First-principles data

compound & space group & system & functional & lattice constant a [Å] & lattice constant b [Å] & lattice constant c [Å] & density [g/cm³] & mean distance to the nearest neighbour [Å] & shortest distance from P to its first shell of neighbours [Å] \\
\hline
Ga$_4$NP$_2$As & Cm, #8 & +2.4% biaxial strain in the (001) plane & DFT-r2SCAN & 12.60 & 3.824 & 6.375 & 4.745 & 2.193 & 2.308 \\